* amorphous Ga-Zn oxide (Ga:Zn = 2:1), O atom (bonded to 3 Ga; 2.63 Å from the defect) at an O vacancy holding two H (charge 0; as two H on metals; the missing O was bonded to 2 Ga and 1 Zn; nearest metals Ga at 1.7 Å, Zn at 1.8 Å, Ga at 2.1 Å, Ga at 3.0 Å and Ga at 3.3 Å): HSE06 on r²SCAN geometries (remark: such values missed their lab check; a learned potential made the glass) ¹⁷O quadrupole coupling C_Q (eQV_zz/h) 5.55 MHz
* alpha-quartz SiO2 (P3221), Al on Si's site next to Ga on Si's site, charge -1, spin 1/2, about C1 symmetry, nucleus: Ga with 4 O at 1.78 to 1.90 Å, part of the defect, 1.9 Å from the atom with the most spin: hybrid DFT (HSE06) (remark: the isotropic part lacks core polarization) ⁶⁹Ga isotropic hyperfine coupling -77.6 MHz, axial hyperfine coupling constant b of ⁶⁹Ga (with A∥ = a + 2b) 1.72 MHz
* niobium arsenide (NbAs) (I4₁md), self-supporting film (orientation (112), thickness 1.13 nm), 10-atomic-layer slab with inequivalent surfaces, ordered O overlayer adsorbed on the Nb-terminated top at a coverage of 3.2 atoms nm⁻², current in the [11-1] direction at 300 K: DFT (r2SCAN) (remark: not checked against measurements; magnetic here, unlike the bulk, perhaps spuriously; functionals differ widely on its moments; very sensitive to the Fermi level) ballistic Landauer conductance per width 0.323 G₀/nm, conductance per unit cross-section in the ballistic limit 0.0221 ×10¹⁵ S/m², ballistic conductance per unit area relative to bulk 0.743, relative conductivity σ/σ_bulk (constant-τ approximation, same τ for both) 0.276, ratio of majority-spin to total ballistic conductance 74 %, ballistic conductance relative to the clean film along the same crystal direction 0.305
* heavily indium-doped AlN (P63mc, 2.78% of the aluminum replaced, 1.3×10²¹ dopant atoms/cm³), periodic charge-neutral doping, pristine r2SCAN lattice constants, SOC not included: DFT (r2SCAN) (remark: not checked against measurements) change in VBM energy due to doping, with the host atom cores as reference 0.012 eV, unfolded weight at the valence band edge E_v 93 %, atom-projected weight of In at the valence band edge E_V 2.0 %, host-core-aligned shift of the conduction band minimum (CBM) with doping -0.222 eV, Bloch character retained by the conduction band edge 93 %, atom-projected weight of In at the conduction band edge E_C 12 %
* diamond (carbon), defect pair of S on a lattice site and Al on a lattice site, charge 0, spin 1/2, about Cs symmetry, nucleus: S with 3 C at 1.71 to 1.72 Å and 1 Al at 2.01 Å, part of the defect and with the most spin: DD-PBE0 on HSE06 geometries (remark: the isotropic part lacks core polarization) A_iso(³³S) 250 MHz, dipolar part T of the ³³S hyperfine tensor (A∥ = A_iso + 2T) 18.3 MHz
* Mo₂N(001) slab (β phase, Mo/N termination) with MoP adsorbed: rev-vdW-DF2 (remark: this method missed its lab check) energy of formation from Mo(s), PH₃(g) and H₂(g) -0.53 eV
* reaction Mo((CH3)3CN)2(N(CH3)2)2* → Mo(CH3C(CH2)(CH3)N)((CH3)3CN)(N(CH3)2)2* + H* on Si-terminated tetragonal MoSi2(112) precovered with 3.6 I per nm², slab area 1.65 × 10⁻¹⁴ cm² per cell: harmonic transition-state theory on r²SCAN+rVV10//rev-vdW-DF2 (remark: the same calculation in rev-vdW-DF2 missed its lab check on clean surfaces' barriers; the barrier may be too high, as the path starts above the reactants' lowest state; may be too fast, as any rise to the separated fragments isn't counted) log₁₀ of the forward rate constant k_f (s⁻¹) at 200 °C -7.2, log₁₀ of the forward rate constant k_f (s⁻¹) at 300 °C -3.7, log₁₀ of the forward rate constant k_f (s⁻¹) at 400 °C -1.1
* gaseous RuCpCl, name: chloro(cyclopentadienyl)ruthenium: G0W0@ωB97X-D3(BJ)//ωB97X-D3(BJ) (remark: not checked against measurements) negative of the energy of occupied level 13 relative to vacuum, counted from the highest, degenerate levels grouped 23.6 eV, negative of the energy of occupied level 14 relative to vacuum, counted from the highest, degenerate levels grouped 27.9 eV
* zinc-blende indium phosphide (F-43m), defect pair of an In vacancy and P on the In site, charge 0, spin 1/2, about Cs symmetry, nucleus: P with 4 P at 2.18 to 2.27 Å, part of the defect, 6.6 Å from the atom with the most spin: DD-PBE0 on HSE06 geometries (remark: a lower, rearranged state exists) integrated spin magnetization in the atom's Voronoi volume 0.000 electrons
* CH₃C* → CH₂C* + H* on Hf/N-terminated HfN(100): harmonic transition-state theory on optB88-vdW//rev-vdW-DF2 (remark: the same calculation in rev-vdW-DF2 missed its lab check on barriers) log₁₀ of the forward rate constant k_f (s⁻¹) at 200 °C 6.5, log₁₀ of the forward rate constant k_f (s⁻¹) at 300 °C 7.6, log₁₀ of the forward rate constant k_f (s⁻¹) at 400 °C 8.3, log10 k_b (s⁻¹ per site, unit coverages) at 300 °C 3.4
* an O vacancy with added H near the interface of amorphous HfO2 on amorphous SiO2 (model 2), 1.0 Å into the amorphous HfO2 from interface 1: DFT (r2SCAN) (remark: one site in one model; a lower structure may be missing; not checked against measurements) binding energy of H relative to a free H atom (positive if bound), Fermi level at midgap of amorphous HfO₂ 3.14 eV
* initially clean Si(100)-p(2×2) buckled-dimer surface with F at a coverage of 13.5 × 10¹⁴ cm⁻², one impact of a neutral 25 eV Kr atom, θ_i = 0°, b = 0.72 Å from F at +1.0 Å and 1.81 Å from Si at −0.2 Å relative to the top, T_slab = 0 K: r²SCAN molecular dynamics (remark: not checked against measurements; the total energy wasn't well conserved; one trajectory, not a mean) kinetic energy of the reflected krypton atom 2.11 eV, ratio of outgoing to incoming kinetic energy for scattered krypton 8.4 %